Calculated properties

Calculations on AcN [Fm-3m] with r2SCAN yield an energy of formation of -1.29 eV per atom.